Calculated properties

formula, space group, theory, remark, result, experiment
LaAu3Al2, "P6/mmm, No. 191", PBE, -, theoretical VBM–CBM gap 0.0 eV, -
NaMn4AsTe3, "P4mm, No. 99", HSE06, -, "theoretical smallest direct band-gap energy E_g,dir 1.91 eV", -
Li2TiCl6, "R-3, No. 148", G0W0 with the Bethe-Salpeter equation (from r2SCAN), -, theoretical optical bandgap at the G0W0/BSE level 3.01 eV; lowest G₀W₀-BSE excitation energy at Q = 0 3.04 eV; theoretical excitonic binding energy entering the optical bandgap 1.41 eV, -
Mg3TeS2, P42/mnm, r2SCAN, -, V/N 27 Å³/atom, -
mohite (Cu2SnS3), -, r2SCAN, the crystal is unstable, energy released on O2 uptake 5.81 eV per molecule, -
Cu3Ga(221) surface, "Pm-3m, No. 221", r2SCAN, -, specific surface energy 1.4 J/m2, -
Hf5Si3C, "P63/mcm, No. 193", r2SCAN, -, density 11.06 g/cm3; E_compound − E_competing phases 27 meV/atom; atomization energy per atom 6.81 eV per atom; density of states at the Fermi level 0.51 per eV per atom, -
Cr2F7, "C2/c, No. 15", r2SCAN+U, -, magnetic moment per atom 0.0 μ_B/atom, -
CuFe2O4, P4122, r2SCAN, -, magnetic moment per atom 0.1 μ_B/atom, "CuFe2O4 (spinel, Fd-3m): saturation moment per atom 0.186 μB (from saturation magnetisation)"
AcAlCl6, "Cc, No. 9", HSE06, -, "theoretical smallest direct band-gap energy E_g,dir 6.46 eV", -
Rb2OsO2Cl4, "I4/mmm, No. 139", r2SCAN+rVV10, -, density 4.02 g/cm3; E_compound − E_competing phases 4 meV/atom; atomization energy per atom 3.90 eV per atom, -
RuS2, I-4m2, r2SCAN, -, density 5.19 g/cm3; E_compound − E_competing phases 278 meV/atom; atomization energy per atom 4.49 eV per atom, "RuS2 (C2 type, Pa-3): density 6.14 g/cm³; RuS2 (Pa-3): cohesive energy 4.88 eV per atom"
Cu2Si2O5, "P-1, No. 2", r2SCAN, -, E_f -2.1 eV per atom, -
Fe4O6·3H2O, "P1, No. 1", r2SCAN+rVV10, -, maximum local magnetic moment 3.80 μB; volume magnetization μ_0M 0.00 T; energy gain of the FM state over the most stable alternative spin configuration -382 meV per magnetic atom, -
TlAuTe3, "C2/c, No. 15", r2SCAN+rVV10, -, V/N 32 Å³/atom, -
CaYRu2B4, "Pmn21, No. 31", r2SCAN, -, magnetic moment per atom 0.0 μ_B/atom, -
Cu3Hg(OH)6Cl2, R-3m, r2SCAN, -, magnetic moment per atom 0.0 μ_B/atom, -
BaAl2O(BO3)2, R32, r2SCAN, -, B_0 96 GPa, -
PbSn3O4, P4/nmm, r2SCAN, -, Sn s-orbital contribution to the top of the valence band 36 %, -
NaTi2O4, "I-4m2, No. 119", r2SCAN, the magnetic order is undecided, magnetic moment per atom 0.1 μ_B/atom, -
Mn5P2Se2, P63mc, r2SCAN+rVV10, -, density 5.18 g/cm3; E_compound − E_competing phases 45 meV/atom; atomization energy per atom 4.01 eV per atom, -
FeNi2Al3, "P-3m1, No. 164", r2SCAN, -, V/N 12 Å³/atom, -
VI3, "P-1, No. 2", r2SCAN+U+rVV10, -, V/N 35 Å³/atom, -
NaBa2NCl2, P-3m1, PBEsol, -, V/N 25 Å³/atom, -